DFT results

With PBEsol, we obtain for SrSi4O9 (P-6c2, #188) an average ε_∞ of 2.860, a mean long-wavelength refractive index of 1.691 and a n_e − n_o of -0.014.
With r2SCAN, we obtain for PbCaSe2 (P4/mmm, #123) (on the lattice of SrPbSe2) (remark: doubtful) an average ε_∞ of 9.944 and a mean long-wavelength refractive index of 3.154.
With PBEsol, we obtain for ThCa2Te2S2 (Cmmm, #65) (remark: doubtful: two programs disagree under PBEsol) an average ε_∞ of 7.967 and a mean long-wavelength refractive index of 2.823.
Calculations on BiSrPO6 (P312, #149) (on the lattice of BaBiPO6) with AM05 yield an average ε_∞ of 4.207 and a mean long-wavelength refractive index of 2.051.
Calculations on CdMgSrAs2O8 (R3, #146) with r2SCAN yield an average ε_∞ of 3.298, a mean long-wavelength refractive index of 1.816 and a n_e − n_o of -0.022.
With LDA+U, we obtain for ordered Zn0.5Cd0.5Te (Pmc21, #26) (remark: doubtful) an average ε_∞ of 8.710 and a mean long-wavelength refractive index of 2.951.
With r2SCAN+D3(BJ)-ATM, we obtain for Ga2Al3N5 (R3m) an average ε_∞ of 4.683, a mean long-wavelength refractive index of 2.164 and a n_e − n_o of -0.003.
With PBEsol, we obtain for ordered PbS0.2Te0.8 (C2/m, #12) (remark: doubtful) an average ε_∞ of 27.90, an average lattice thermal conductivity at 300 K of 1.117 W m-1 K-1, an average κ_L at 300 K (isotopically pure) of 1.119 W m-1 K-1 and a mean long-wavelength refractive index of 5.282.
With r2SCAN, we obtain for ScKFr2Br2Cl4 (I4/mmm, #139) an average ε_∞ of 2.783, a mean long-wavelength refractive index of 1.668 and a n_e − n_o of 0.017.
With PBEsol, we obtain for Ac2Cs2Se3S (Pm, #6) an average ε_∞ of 4.984 and a mean long-wavelength refractive index of 2.232.
With PBEsol, we obtain for ZnC4H4Se3S (P1) an average ε_∞ of 4.343 and a mean long-wavelength refractive index of 2.084.
Calculations on BiLaO2Se (P21/m, #11) (+1.5% uniaxial strain along [001]) with r2SCAN+D3(BJ) yield an average ε_∞ of 6.519 and a mean long-wavelength refractive index of 2.553.
Calculations on ordered Mg0.75Cd0.25O (Cmmm, #65) with r2SCAN+D3(BJ)-ATM yield an average ε_∞ of 3.529 and a mean long-wavelength refractive index of 1.879.
Calculations on BiIn2Pt4Ti4Sb (I-4, #82) (+1.5% uniaxial strain along [110]) with PBEsol (remark: doubtful) yield an average ε_∞ of 22.27 and a mean long-wavelength refractive index of 4.719.
With r2SCAN, we obtain for Cs4K3RbTe4 (P-43m) an average ε_∞ of 3.270, a mean long-wavelength refractive index of 1.808 and a n_e − n_o of 0.000.
Calculations on Au2Rb2SeS3 (Amm2, #38) with r2SCAN yield an average ε_∞ of 5.929 and a mean long-wavelength refractive index of 2.435.
Calculations on SnSrTe2 (R-3m, #166) with PBEsol (remark: doubtful) yield an average ε_∞ of 11.69 and a mean long-wavelength refractive index of 3.420.
Calculations on SrSb2SnO6 (R3, #146) with PBEsol yield an average ε_∞ of 4.321, a mean long-wavelength refractive index of 2.079 and a n_e − n_o of -0.072.
Calculations on CsRb3I8 (Cm) with PBEsol (remark: doubtful) yield an average ε_∞ of 6.588 and a mean long-wavelength refractive index of 2.567.
Calculations on TeAsCl (P3m1, #156) with LDA (remark: doubtful) yield an average ε_∞ of 13.48 and a mean long-wavelength refractive index of 3.672.
With EV93, we obtain for MgHgTe2 (I-42d) (at 3 GPa) an average ε_∞ of 7.556 and a mean long-wavelength refractive index of 2.749.
Calculations on TlKCs2F4 (Cm, #8) with r2SCAN yield an average ε_∞ of 2.482 and a mean long-wavelength refractive index of 1.575.
Calculations on bismite (bismuth sesquioxide) (+1.6% biaxial strain in the (001) plane, other dimensions held) with r2SCAN+D4 yield an average ε_∞ of 5.745 and a mean long-wavelength refractive index of 2.397. Experimentally, unstrained Bi2O3 (α (bismite), P21/c) has a refractive index of 2.42 (at 589 nm).
Calculations on Ti3HfSi2C6 (P3m1, #156) with r2SCAN (remark: doubtful) yield an average ε_∞ of 13.59 and a mean long-wavelength refractive index of 3.686.
With r2SCAN, we obtain for In2NaI3 (Immm, #71) an average ε_∞ of 5.466 and a mean long-wavelength refractive index of 2.338.
With PBEsol, we obtain for Lu4O4H3F (Pm, #6) an average ε_∞ of 4.619 and a mean long-wavelength refractive index of 2.149.
Calculations on silver plumbite (Ag2PbO2) (C2/c, #15) with r2SCAN yield an average ε_∞ of 6.838 and a mean long-wavelength refractive index of 2.615.
Calculations on AlGaIn6P8 (R3m, #160) with PBEsol (remark: doubtful) yield an average ε_∞ of 10.91, an average lattice thermal conductivity at 300 K of 26.39 W m-1 K-1, an in-plane (⊥ c) lattice thermal conductivity at 300 K of 29.60 W m-1 K-1, a c-axis lattice thermal conductivity at 300 K of 19.98 W m-1 K-1, an average κ_L at 300 K (isotopically pure) of 26.59 W m-1 K-1 and a mean long-wavelength refractive index of 3.302.
With r2SCAN, we obtain for RbKAuSb (Ama2) an average ε_∞ of 6.580 and a mean long-wavelength refractive index of 2.565.
Calculations on ordered Cs0.5Rb0.5Br2 (C2/m, #12) with PBEsol yield an average ε_∞ of 3.851 and a mean long-wavelength refractive index of 1.962.
With SG4, we obtain for Cs2HfCl6 (Fm-3m) an average ε_∞ of 2.837, a mean long-wavelength refractive index of 1.684 and a n_e − n_o of 0.000.
Calculations on TlRbTeSe4 (Cm, #8) (on the lattice of KTlTeSe4) with PBEsol (remark: doubtful) yield an average ε_∞ of 15.09 and a mean long-wavelength refractive index of 3.885.